When Cu4ZnCdSi2S4Se4 (P1) is calculated with SCAN+rVV10, the directionally averaged hole effective mass (harmonic mean) is 0.462 m0.
We ran r2SCAN+rVV10 on CuCoS2 (R-3m) and found that its directionally averaged hole effective mass (harmonic mean) is 0.912 m0.
When Sc2Se3 (R-3m) is calculated with vdW-DF, the directionally averaged hole effective mass (harmonic mean) is 0.749 m0.
When cubic La3Li3Sb4 (I-43d) is calculated with r²SCAN, the directionally averaged hole effective mass (harmonic mean) is 0.420 m0.
When tetragonal FrLiZnPo2 (I-4m2) is calculated with r2SCAN+D3(BJ)-ATM, the directionally averaged hole effective mass (harmonic mean) is 0.303 m0.
We ran r2SCAN+D3(BJ) on monoclinic Ga2TeS (P2/m) and found that its directionally averaged hole effective mass (harmonic mean) is 0.301 m0.
When monoclinic SnPtO4 (C2/m) is calculated with r2SCAN+D3(BJ), the directionally averaged hole effective mass (harmonic mean) is 2.565 m0.
We ran PBEsol on monoclinic BaSrSn3O8 (Cm) and found that its directionally averaged hole effective mass (harmonic mean) is 2.559 m0, its median optical transition energy is 8.490 eV and its ΔH_mix relative to Ba2Sn3O8 (C2/m) and Sr2Sn3O8 (C2/m) is 6.233 meV atom⁻¹.
We ran PBEsol on monoclinic SrCaMg4O6 (C2/m) and found that its directionally averaged hole effective mass (harmonic mean) is 0.863 m0, its polycrystalline shear modulus in the Voigt-Reuss-Hill approximation is 69.08 GPa, its Hill-averaged Young's modulus is 174.4 GPa, its largest normal-mode wavenumber at the simulation cell's Brillouin-zone center is 595.0 1/cm, its Poisson's ratio (Voigt–Reuss–Hill average) is 0.262 and its longitudinal wave speed cL in a polycrystal is 7.536 km/s.
We ran rev-vdW-DF2 on monoclinic SbAs5S3Se6 (Cm) (remark: doubtful: the gap is so narrow that the bands may be inverted) and found that its directionally averaged hole effective mass (harmonic mean) is 0.274 m0.
We ran r²SCAN on CdZn4O5 (I-4) and found that its directionally averaged hole effective mass (harmonic mean) is 0.402 m0.
We ran r2SCAN+D3(BJ)-ATM on a sheet of GeAs2 (Pbam) (2 layers) and found that its directionally averaged hole effective mass (harmonic mean) is 0.791 m0.